At the PET-OMAD-S (machine-learned potential) level, monoclinic Li2YSbTe3Se (Pm) shows an incompressibility of 35 GPa.